crystal  system  functional  remark  result
bare monoclinic ZrO2(-111)  surface Zr atom (bonded to 6 O, and to S of the adsorbate; 1.3 Å below the adsorbate-free surface's top heavy atom) beside reacted H2S (split into SH (on Zr) and H (on O)), coverage 0.75 per nm²  PBEsol ΔSCF on r²SCAN+rVV10 geometries  its lab check passed, but had no case like this; other products may be lower; less sure for a transition metal in a compound  Zr 3d5/2 chemical shift referenced to the substrate's own Zr 3d5/2 line -0.17 eV
α-cristobalite SiO2(101) with 4.9 single silanols per nm²  Zr atom (in C9H17N2Zr; bonded to 2 N and 5 C, and to O of the surface) of the adsorbed product of the step O-H* + ZrCp(NMe2)3 → O-Zr(C5H5)(NMe2)2* + HNMe2, coverage 0.61 per nm²  r²SCAN ΔSCF on r²SCAN+rVV10 geometries  not checked against measurements; the product may have lower forms; less sure for a transition metal in a compound  core-level Zr 3d5/2 binding-energy shift (relative to Zr bonded to 3 N and 5 C in gaseous ZrCp(NMe2)3) 0.96 eV; initial-state part of the Zr 3d5/2 shift (relative to Zr bonded to 3 N and 5 C in gaseous ZrCp(NMe2)3) 1.35 eV; final-state (screening) part of the Zr 3d5/2 shift (relative to Zr bonded to 3 N and 5 C in gaseous ZrCp(NMe2)3) -0.39 eV
amorphous InGaZnO4 with 6.9 OH per nm²  Zr atom (in C8H25N4Zr; bonded to 4 N, and to 2 O of the surface) of reacted Zr(NMe2)4 (turned into C8H25N4Zr (with H from the slab, on Ga and O)), coverage 0.86 per nm²  HSE06 ΔSCF on r²SCAN+rVV10 geometries  not checked against measurements; one small patch, and a learned potential made the glass; the surface is metastable, as it has a lower form; other products may be lower; less sure for a transition metal in a compound  core-level Zr 3d5/2 binding-energy shift (relative to Zr bonded to 4 N in gaseous Zr(NMe2)4) 0.41 eV